Simulation summary

When rhombohedral Al1 Ga1 In2 O6 in R3 is calculated with r2SCAN (remark: doubtful), the directionally averaged hole effective mass (harmonic mean) is 1.862 m0.
When hexagonal B1 N1 in P-6m2 is calculated with rev-vdW-DF2 (remark: doubtful), the directionally averaged hole effective mass (harmonic mean) is 0.932 m0.
When otavite (CdCO3) (+4.5% isotropic strain within the (0001) plane) is calculated with rVV10, the directionally averaged hole effective mass (harmonic mean) is 1.748 m0, the elastic strain energy is 22.13 meV per atom and the average of the two in-plane principal stresses (tension taken as positive) is 6.878 GPa.
When Y3ScO6 in R3 is calculated with PBE (remark: doubtful), the directionally averaged hole effective mass (harmonic mean) is 1.602 m0.
When orthorhombic Ag2 O3 in Fdd2 (uniaxial strain ε = +1.6% along [001]) is calculated with PBE, the directionally averaged hole effective mass (harmonic mean) is 3.457 m0, the elastic strain energy is 0.176 meV per atom and the σ (uniaxial, tension positive) is 0.462 GPa.
We ran PBEsol on calcio-olivine (Ca2SiO4) ((001) plane strained biaxially by -4.5%, remaining dimensions unchanged) and found that its directionally averaged hole effective mass (harmonic mean) is 3.013 m0, its elastic strain energy is 42.38 meV per atom and its average of the two in-plane principal stresses (tension taken as positive) is -11.80 GPa.
When a sheet of CdI2 (-1% biaxial strain in its plane) is calculated with PBE (remark: doubtful), the directionally averaged hole effective mass (harmonic mean) is 2.620 m0.
When monoclinic Ga1 In1 O6 Sc2 in Cm (uniaxial strain ε = +0.75% along [010]) is calculated with PBE (remark: doubtful), the directionally averaged hole effective mass (harmonic mean) is 1.642 m0.